DFT results

| formula | symmetry | functional | remark | formation enthalpy [eV/atom] |
|---|---|---|---|---|
| Hf2Ta2C3 (hafnium tantalum carbide) | No. 12 | r²SCAN+SOC | - | -0.93 |
| Ti3B4 (titanium boride) | No. 71 | DFT-LDA | doubtful: it includes the strain energy of another functional's geometry | -0.99 |
| Ag2CuPS4 | No. 82 | r2SCAN meta-GGA | - | -0.31 |
| Rb3NbSe2Te2 | No. 42 | MS1 | - | -1.03 |
| Ca2Pb3As3O12Cl | P63/m | HSE06 hybrid DFT | - | -1.78 |
| FeCo4PtNi6 | Immm | r2SCAN meta-GGA | - | -0.06 |
| Pb2CdI6 (lead cadmium iodide) | No. 162 | rev-vdW-DF2 | - | -0.89 |
| VPd3 | Pm-3m | SevenNet-l3i5 (machine-learned potential) | - | -0.23 |
| W2Mo4C5Si | No. 156 | PET-OMat-S (machine-learned potential) | - | -0.17 |
| Ca5Se4Te | I4/m | PBEsol+D3 | doubtful: it includes the strain energy of another functional's geometry | -2.07 |
| BaSrZrTiO6 | F-43m | LAK | - | -3.56 |
| MoCoNi2 intermetallic | No. 63 | HSE06 hybrid DFT | doubtful: it includes the strain energy of another functional's geometry | 0.30 |
| Rh2Sb | Pnma | HSE06 hybrid DFT | doubtful: it includes the strain energy of another functional's geometry | -0.59 |
| HfZr2Fe7Co2 intermetallic | No. 5 | r2SCAN meta-GGA | - | -0.17 |
| Ge3Si4C3 | No. 8 | HSE06 hybrid DFT | doubtful: it includes the strain energy of another functional's geometry | 0.27 |
| YRu2GeSi | No. 107 | DFT (PBEsol) | - | -0.81 |